wurtzite gallium nitride, H interstitial defect paired with a Li substitutional on Ga, charge 0, spin 1/2, about Cs symmetry, nucleus: Ga with 4 N at 1.93 to 1.98 Å and 1 Li at 2.69 Å, 1.98 Å from the atom with the most spin by PBEsol on HSE06 geometries → CQ(⁶⁹Ga) 12.1 MHz, spin density integrated over the atom's Voronoi cell 0.000 electrons
beta-Ga2O3 (space group C2/m), Cl on O's site next to N on O's site, charge +1, spin 1/2, on the O site with 3 Ga at a mean 1.91 Å and the O site with 3 Ga at a mean 1.87 Å, about C1 symmetry, nucleus: Ga with 1 N at 1.93 Å, 4 O at 1.93 to 2.12 Å and 1 Cl at 2.41 Å, 1.93 Å from the atom with the most spin by DD-PBE0 on HSE06 geometries → CQ(⁶⁹Ga) -30.3 MHz, spin density integrated over the atom's Voronoi cell -0.004 electrons